formula & space group & system & theory & remark & maximum local spin moment [Bohr magnetons] & largest single-atom μ_orb (magnitude) [Bohr magnetons] & lab value \\
\hline
intermetallic MnPd & P4/mmm, no. 123 & +1% biaxial strain in the (001) plane & PBEsol+SOC & not the ground state & 3.866 & 0.029 & unstrained MnPd (CuAuI type, P4/mmm): ordered moment 4.4 μB (for Mn, 298 K, neutron diffraction) \\